| formula | space group | case | functional | remark | result |
|---|---|---|---|---|---|
| lisiguangite (CuPtBiS$_3$) | - | (001) surface, t$_{film}$ = 6.2 Å | PBEsol | - | electron affinity (EA) 4.70 eV |
| ZrAgAl | Cmcm, no. 63 | (100) surface, t$_{film}$ = 9.3 Å | HISS | - | theoretical E$_{gap}$ 0.00 eV |
| Na2TlAs | P21/m | neutral H interstitial, 32-atom cell, from the pure elements | PBEsol | - | formation energy E$_f$ 0.40 eV |
| VIrCuGa | F-43m | - | PET-OMat-S (machine-learned potential) | - | lowest zone-center optical phonon frequency (negative if imaginary) 106.8 cm^-1 |
| Pb2SSe | P4/mmm | neutral Se-on-S antisite, 32-atom cell, from the pure elements | LDA | - | formation energy E$_f$ 0.15 eV |
| Bi$_2$O$_2$ClBr | P4mm, no. 99 | sheet, 2 monolayers | rev-vdW-DF2 | - | average electron effective mass 0.27 m₀ |
| Pd13Pt2Au18 | C2 | far pair | HSE06 | - | electronic density of states near the Fermi level (within about 0.4 eV) 0.410 states/eV per atom |
| KCuSe | P6$_3$/mmc, no. 194 | (11$\bar{2}$0) surface, t$_{film}$ = 8.2 Å | PET-OMAD-S (machine-learned potential) | - | surface energy σ 0.39 J/m^2 |
| BeCdPb$_2$As$_4$ | I$\bar{4}$2m, no. 121 | - | TPSS | - | electronic density of states near the Fermi level (within about 0.4 eV) 0.188 states/eV per atom |
| D019 MoCo$_3$ | - | antimony incorporated on the molybdenum sublattice, 1 out of 6 | MS-B86bl | - | electronic density of states near the Fermi level (within about 0.4 eV) 0.707 states/eV per atom; spin polarisation near the Fermi level 4.47 %; total magnetic moment per cell 9.463 μ_B; maximum spin magnetic moment on a single atom 0.680 μ_B |
| CuCdAlTe$_3$ | Cm, no. 8 | (010) surface, t$_{film}$ = 8.7 Å | r2SCAN+D3(BJ)-ATM | - | ionization energy 5.09 eV |
| Zr$_3$In | P6$_3$/mmc, no. 194 | - | LDA | - | electronic density of states near the Fermi level (within about 0.2 eV) 0.992 states/eV per atom |
| SnGeSb$_4$Te$_8$ | - | bismuth incorporated on the tellurium sublattice (site 1 of 4) in a sheet, 1 out of 16 | WC | - | E$_{vac}$ − E$_F$ 4.91 eV |
| Mg$_3$Ir$_2$RhIn$_3$ | P$\bar{6}$2m, no. 189 | - | SevenNet-0 (machine-learned potential) | - | K$_0$ 96 GPa |
| Ta$_2$W$_2$SSe$_7$ | P3m1, no. 156 | neutral tungsten vacancy (next to 6 Se), supercell size: 48 atoms, reference: pure elements | optB88-vdW | doubtful: it includes the strain energy of another functional's geometry | formation energy E$_f$ 4.39 eV |
| L12 Pt$_3$Sn | - | copper incorporated on the tin sublattice, 12.5% Cu-doped | HSE06 | - | electronic density of states near the Fermi level (within about 0.4 eV) 0.378 states/eV per atom |
| Ca$_2$PtGe$_2$ | C2/m, no. 12 | neutral platinum-on-germanium antisite (9-fold site), supercell size: 30 atoms, reference: pure elements | r2SCAN+SOC | doubtful: it includes the strain energy of another functional's geometry | formation energy E$_f$ 0.07 eV |
| stannite-type CZTSe | - | antimony incorporated on the tin sublattice, 1 out of 4 | r2SCAN | - | lattice parameter a 5.709 Å; lattice parameter c 11.42 Å; mean dopant-site bond length (CN = 4) 2.682 Å; change in average atomic volume 0.664 % |
| Mn$_3$Rh | - | (111) film, ~8 Å thick, outermost Mn replaced by Fe | r2SCAN | - | theoretical E$_{gap}$ 0.00 eV |
| Sc2NiIn2Sn4 | Cmmm | - | PBEsol | - | mean atomic volume 21.6 Å3/atom |
| K$_2$BaThS$_4$ | P2/m, no. 10 | lanthanum incorporated on the thorium sublattice, 1 out of 4 | MACE-MPA-0 (machine-learned potential) | - | ΔE$_{sub}$ 0.48 eV |
| monoclinic indium vanadate | C2/m, no. 12 | thallium incorporated on the indium sublattice (site 1 of 2), 1 out of 4 | LDA | doubtful: it includes the strain energy of another functional's geometry | ΔE$_{sub}$ 2.65 eV |
| yttrium fluoroselenide | P6$_3$/mmc, no. 194 | (10$\bar{1}$0) surface, t$_{film}$ = 7.0 Å | PBEsol | - | ionization energy 6.61 eV |
| Sn$_4$Si$_9$C | Cm, no. 8 | - | HSE06 | - | ΔE$_f$ 0.27 eV per atom |